Simulation summary

According to ωB97M-V/SMD//B3LYP-D4, F⁻-induced Si–C bond scission in Si(OSiH3)2(OH)–CH3 (low-k SiCOH cluster model) in aqueous solution (explicit solvation by 3 further H2O, 1 mol dm⁻³ etchant, by an associative mechanism) (remark: this method missed its lab check) has a gas-phase electronic part of the Gibbs energy barrier at 25 °C of 26.8 kJ/mol, a continuum solvation part of the Gibbs energy barrier at 25 °C of 80.0 kJ/mol, a zero-point part of the Gibbs energy barrier at 25 °C of 1.3 kJ/mol, a thermal enthalpy part of the Gibbs energy barrier at 25 °C of -3.5 kJ/mol and an entropic (-TΔS) part of the Gibbs energy barrier at 25 °C of 64.9 kJ/mol.
According to ωB97M-V//ωB97X-D3(BJ), the cleavage of an isolated Ga(PH3)⁺ ion into PH3⁺ and a neutral gallium atom (remark: not checked against measurements) has a dissociation energy at 0 K of 4.69 eV.
According to r2SCAN+rVV10, pseudomorphic Zn/Ta(100) has a biaxial misfit strain (positive if stretched) (against bcc (100) at the same volume per atom) of 7.9 %.
According to rev-vdW-DF2, Sn_6 on single-layer MoS2 (before reaction with the surface) (remark: the same calculation in r2SCAN+rVV10 missed its lab check) has an energy of the heaped or upright form less the flat-lying form of -1.14 eV.
According to PBEsol + Boltzmann transport with a constant mean free path, Li5 Tl2 (R-3m, no. 166) (cell and coordinates from the r²SCAN meta-GGA) (remark: not checked against measurements) has a transverse orbital magnetoresistance Δρ/ρ (averaged over three axes, with field times mean free path at 100 T nm) of 1.4 %, a transverse orbital magnetoresistance Δρ/ρ (averaged over three axes, with field times mean free path at 1000 T nm) of 39 %, a longitudinal orbital magnetoresistance Δρ/ρ (averaged over three axes, with field times mean free path at 100 T nm) of 0.52 % and a longitudinal orbital magnetoresistance Δρ/ρ (averaged over three axes, with field times mean free path at 1000 T nm) of 16 %.
At the r2SCAN+rVV10 level, a slab model of the monoclinic HfO2 (001) surface (P21/c, free-standing, 8 cation layers) (surface loading of 2 H2O for every 26 Å² of each face) (remark: not checked against measurements; sensitive to the arrangement of H; the k-mesh can miss a band edge) shows an ionisation energy (mean of both faces) of 6.32 eV, an electron affinity (mean of both faces) of 1.71 eV and a calculated band gap (counting any surface states) of 4.6 eV.
According to r2SCAN + T-matrix and Boltzmann transport, the point defect Li_C in 4H-SiC (4H polytype, Li displaced from the quasi-cubic C site into a vacancy-interstitial-like configuration, q = +3, defect density 1e20 cm^-3, without phonon-carrier scattering) (remark: this method missed its lab check on dopants that give free carriers; the defect's scattering is probably a little low) has a mean phonon-defect scattering rate from the force-constant change alone (2 THz) of 0.61 ns⁻¹, a mean phonon-defect scattering rate from the force-constant change alone (3 THz) of 27 ns⁻¹, a mean phonon-defect scattering rate from the force-constant change alone (4 THz) of 34 ns⁻¹, a mean phonon-defect scattering rate from the force-constant change alone (6 THz) of 220 ns⁻¹, a mean phonon-defect scattering rate from the force-constant change alone (8 THz) of 120 ns⁻¹ and a mean phonon-defect scattering rate from the force-constant change alone (12 THz) of 150 ns⁻¹.
According to PBE0-D3(BJ)//ωB97X-D3(BJ), gaseous AsHBr2 (name: dibromoarsine) (remark: not checked against measurements) has an adiabatic ionization energy of 9.54 eV, a vertical electron affinity of 0.46 eV, an adiabatic electron affinity of 1.94 eV and an anion vertical detachment energy of 3.77 eV.